Task: estimate the MS-B86bl result for S incorporated on the O sublattice (S_O) (site 2 of 2) in nine-layer rhombohedral BaRuO3 (sublattice concentration 1/18) (remark: doubtful: it includes the strain energy of another functional's geometry).
Answer: substitution energy 2.23 eV

Q: What does r²SCAN+SOC give for Mo incorporated on the vanadium sublattice (Mo_V) in Nb2V3Al in R-3m, no. 166 (sublattice concentration 1/12) (remark: doubtful: it includes the strain energy of another functional's geometry)?
A: The substitution energy is -0.23 eV.

Task: estimate the DFT-LDA result for P incorporated on the Te sublattice (P_Te) (site 1 of 4) in ordered GeS0.25Te0.75 in Cm, no. 8 (sublattice concentration 1/12).
Answer: substitution energy 0.65 eV

Q: What does GGA-PBEsol give for Sb incorporated on the Al sublattice (Sb_Al) in MoSi2-type Au2Al in I4/mmm, no. 139 (sublattice concentration 1/9)?
A: The substitution energy is 1.78 eV.

Task: estimate the GGA-PBEsol result for Zr incorporated on the Sc sublattice (Zr_Sc) (site 1 of 3) in Sc3MnS6 in R3, no. 146 (sublattice concentration 1/9).
Answer: substitution energy 0.24 eV

Q: What does r2SCAN meta-GGA give for Si incorporated on the Al sublattice (Si_Al) in HfGaAl2 in I4/mmm, no. 139 (sublattice concentration 1/18)?
A: The substitution energy is -0.03 eV.

Task: estimate the r²SCAN+SOC result for Ga incorporated on the Si sublattice (Ga_Si) in CaPdAlSi2 in I-4m2, no. 119 (sublattice concentration 1/18) (remark: doubtful: it includes the strain energy of another functional's geometry).
Answer: substitution energy -0.07 eV

Task: estimate the GGA-PBEsol result for Bi incorporated on the Ge sublattice (Bi_Ge) in Ti3Ge in I4/mmm, no. 139 (sublattice concentration 1/9).
Answer: substitution energy 1.49 eV

Task: estimate the HSE06 hybrid DFT result for Li incorporated on the Bi sublattice (Li_Bi) in Ba2BiTaO6 in C2/m, no. 12 (sublattice concentration 1/4).
Answer: substitution energy -0.40 eV

Task: estimate the r²SCAN+D3(BJ)-ATM result for I substituting for Te in tetradymite-type Bi2Te2Se in R-3m (1 in 14).
Answer: substitution energy 0.09 eV

Q: What does PBEsol+D3(BJ) give for Sb incorporated on the Ge sublattice (Sb_Ge) in cristobalite-type GeO2 in P41212, no. 92 (sublattice concentration 1/8) (remark: doubtful: it includes the strain energy of another functional's geometry)?
A: The substitution energy is 2.12 eV.

Q: What does PET-OMat-S (machine-learned potential) give for Sn incorporated on the Ga sublattice (Sn_Ga) (site 2 of 3) in Ag3Ga2AlSe6 in I-4, no. 82 (sublattice concentration 1/4)?
A: The substitution energy is 1.07 eV.

Q: What does HSE06 hybrid DFT give for Al incorporated on the Pt sublattice (Al_Pt) in Ti3Rh2Pt2 in C2/m, no. 12 (sublattice concentration 1/8)?
A: The substitution energy is 0.52 eV.

Task: estimate the r²SCAN+D3(BJ)-ATM result for B incorporated on the C sublattice (B_C) (site 5 of 5) in SiC in P3m1, no. 156 (sublattice concentration 1/20) (remark: doubtful: it includes the strain energy of another functional's geometry).
Answer: substitution energy 2.38 eV

Q: What does HSE06 hybrid DFT give for Sb substituting for Sn (next to 2 Ge, 1 Si and 1 Sn) in Sn3Ge4Si5 in Cm (1 in 6) (remark: doubtful: it includes the strain energy of another functional's geometry)?
A: The substitution energy is 0.64 eV.

Task: estimate the r²SCAN+rVV10 result for Cr incorporated on the Mo sublattice (Cr_Mo) in MoP2 in Cmc21, no. 36 (sublattice concentration 1/12).
Answer: substitution energy 0.90 eV

Q: What does r2SCAN meta-GGA give for Ba incorporated on the La sublattice (Ba_La) in double perovskite MgLa2GeO6 (sublattice concentration 1/6)?
A: The substitution energy is 4.29 eV.

Q: What does r²SCAN+SOC give for In substituting for Al (15-fold site) in Nb3CrAl2C2 in P3m1 (1 in 8)?
A: The substitution energy is 0.50 eV.

Q: What does mBEEF give for Pd incorporated on the Pt sublattice (Pd_Pt) (4-fold site) in YPt4Ga2Al in R-3m, no. 166 (sublattice concentration 1/16) (remark: doubtful: it includes the strain energy of another functional's geometry)?
A: The substitution energy is 0.44 eV.

Q: What does r²SCAN+rVV10 give for Ag incorporated on the Cd sublattice (Ag_Cd) (site 2 of 3) in ordered Mg0.5Cd0.5S in P3m1, no. 156 (sublattice concentration 1/9)?
A: The substitution energy is 2.34 eV.

Q: What does AM05 give for Bi incorporated on the W sublattice (Bi_W) (5-fold site) in α-La2W2O9 (sublattice concentration 1/4) (remark: doubtful: it includes the strain energy of another functional's geometry)?
A: The substitution energy is 7.45 eV.

Q: What does GGA-PBEsol give for In incorporated on the Al sublattice (In_Al) in Ta5Al3C in P-31m, no. 162 (sublattice concentration 1/18)?
A: The substitution energy is 1.16 eV.

Q: What does GGA-PBEsol give for Mg substituting for Ti in Ruddlesden–Popper Sr3Ti2O7 in I4/mmm (1 in 8)?
A: The substitution energy is 6.34 eV.

Task: estimate the HSE06 hybrid DFT result for Cd incorporated on the Zn sublattice (Cd_Zn) in SrZnGa in P63/mmc, no. 194 (sublattice concentration 1/8).
Answer: substitution energy -0.04 eV